Compound, Space group, Case, Theory, Remark, Result
AlN, P63mc, "ordered alloy with Be substituting for 1 of 8 Al atoms, wurtzite-type, modeled with an uncharged Al7BeN8 cell in space group P3m1", r2SCAN, -, "average lattice constant a (per host unit cell) 3.089 angstrom; mean c lattice constant per host cell 4.900 angstrom; solute-induced change in volume ΔV per atom of beryllium, referenced to the pure matrix -4.2 Å³"
the gas-phase reaction WEt6 + H2O → WEt5(OH) + C2H6, -, -, ωB97M(2)//PBE0-D3(BJ), not checked against measurements; the barrier from the reactants' complex may be much higher, "apparent enthalpy barrier of the single step at 298 K, relative to infinitely separated reactants 61.2 kJ/mol"
CoSi, P213, "free-standing 1.1 nm thick (100) film, 20 atomic layers, both faces Co/Si-terminated and cut 0.87 Å above the next Co/Si layer", RPBE on rescaled r²SCAN geometries, not checked against measurements, excess energy with respect to bulk at 0 K 0.217 eV per atom; excess energy normalized by the nominal surface area at 0 K 1.75 J/m²
layered Ruddlesden-Popper perovskite Sr2ZrO4, -, "epitaxial (001) film, 0% in-plane biaxial strain, P42/ncm symmetry", PBEsol, not checked against measurements, "lowest Γ-point optical phonon frequency (28-atom cell, no LO-TO splitting) 38 1/cm; frequency of the highest zone-center optical mode (28 atoms per cell, no LO/TO splitting) 783 1/cm"
α-cristobalite SiO2(101) with 4.9 single silanols per nm², -, "O atom (in C2H6InO3; bonded to H and O; accepting 2 H bonds from O, donating an H bond to O) of the adsorbed product of the step O-InMe2* + O3 → O-InMe(CH2-OOOH)* (earlier: InMe3 binds at O-H and loses Me as CH4), coverage 0.61 per nm²", HSE06 ΔSCF on r²SCAN+rVV10 geometries, not checked against measurements; the product may have lower forms, O 1s core-level shift (CLS) from O bonded to O in the free O3 molecule -2.82 eV
protonolysis channel of the gas-phase Al(CH3)3 + HN(CH3)2 reaction leading to Al(N(CH3)2)(CH3)2 + CH4, -, -, transition-state theory with Eckart tunneling on ωB97M-V//ωB97X-D3(BJ), this method missed its lab check on rates, "log10 P_rxn (per collision, T = 100 °C, high-pressure limit) -6.9; log10 P_rxn (per collision, T = 200 °C, high-pressure limit) -6.6; log10 P_rxn (per collision, T = 300 °C, high-pressure limit) -6.4; log10 P_rxn (per collision, T = 400 °C, high-pressure limit) -6.2"
cleavage of the Si–Si bond in the Si cluster model SiH2(OH)-Si(OH)3 by HF in water, -, "3 additional explicit water molecules, 1 M etchant, associative mechanism", B3LYP-D4/C-PCM, this method missed its lab check, ΔG at 25 °C from the lower to the upper of the two points defining the ωB97M-V barrier 92.3 kJ/mol
Al3Li, Pm-3m, off-center Cl on the Li site, RPBE, not checked against measurements, "ΔEf relative to the most stable Cl site (Al-rich limit set by E_f = 0 for a native defect) 0.84 eV; ΔEf relative to the most stable Cl site (Li-rich limit set by E_f = 0 for a native defect) 1.29 eV; E_f − E_f,min for Cl sites at mid-range chemical potentials 1.07 eV"
the reaction cyclo[C(C(CH)(CH2))CCHC(CH3)CHCH]* → cyclo[C(C(CH)(CH2))CCHC(CH2)CHCH]* + H* on Ru(10-15), -, -, RPBE//rev-vdW-DF2, not checked against measurements, "reaction energy relative to isolated adsorbed species, without coadsorbate interactions -0.27 eV"
Ag, Fm-3m, "bound vacancy–fluorine pair, F coordinated by 12 Ag", r2SCAN, not checked against measurements, ZPE-uncorrected E_bind(F_i–vacancy) with attraction taken as positive 1.27 eV
"O_i in a melt-quenched a-InGaZnO4 model, dT/dt = -3 K/ps during the quench", -, "at a site where it rests at charge 0 as a peroxide ion, with O bonded to In at 2.19 Å, In at 2.22 Å, Zn at 2.26 Å, and O bonded to Ga at 2.10 Å, Zn at 2.11 Å", HSE06, "a learned potential made the glass; not checked against measurements, and a related check on crystals missed; a single hole may be bound too weakly; one site in one model", correlation energy U -0.58 eV
amorphous Ga-Zn-O with Ga:Zn = 1:5, -, "O atom (neighbours Zn at 1.91 Å (which has 4 O), Zn at 1.96 Å (4 O), Zn at 2.01 Å (4 O), Zn at 2.02 Å (4 O); 3.06 Å from the defect) at an O vacancy (charge +1; the missing O was bonded to 4 Zn; nearest metals Zn at 2.0 Å, Zn at 2.0 Å, Zn at 2.1 Å, Zn at 2.2 Å and Zn at 2.8 Å)", LAK on r²SCAN geometries, a learned potential made the glass; it may ionize in a larger cell; this form is never the stable one in HSE06, s contribution to the local spin moment in the PAW sphere 0.006 electrons; p-projected spin density integrated over the atomic PAW sphere 0.035 electrons
gas-phase dissociative ionization e⁻ + Et2S2 → CH3CH2SS⁺ + C2H5 + 2 e⁻, -, parent molecule: diethyl disulfide, r²SCAN-D4//ωB97X-D3(BJ), not checked against measurements, 0 K thermochemical threshold energy 10.64 eV
isolated neutral Rb–Ir atom pair, -, "lowest electronic state found, relative to the separated-atom limit", scalar-relativistic LDA, "not checked against measurements; lacks spin-orbit coupling, which matters here", potential energy of interaction with the atoms 1.1 Å apart 138.4 eV; potential energy of interaction with the atoms 1.2 Å apart 85.83 eV; potential energy of interaction with the atoms 1.3 Å apart 52.95 eV; potential energy of interaction with the atoms 1.4 Å apart 32.08 eV; potential energy of interaction with the atoms 1.5 Å apart 18.75 eV; potential energy of interaction with the atoms 1.6 Å apart 10.30 eV
"Me2S adsorbed on hydroxylated α-Al2O3(0001), with 15.3 bridging OH per nm²", -, "non-dissociative adsorption, θ = 0.73 nm⁻²", rev-vdW-DF2//r²SCAN+rVV10, not checked against measurements, binding energy to the surface (negative if bound) -0.48 eV
clean C54-TiSi2(001), -, "C atom (bonded to 3 H and C) of intact adsorbed EtOH, surface concentration Γ = 0.64 nm⁻²", PBEsol ΔSCF on r²SCAN+rVV10 geometries, "its lab check passed, but had no case like this; the thin slab distorts; the surface is metastable, as it has a lower form; the hole is probably overscreened in this small cell", "C 1s BE (vs. EF, one-point calibration to experiment) 286.03 eV"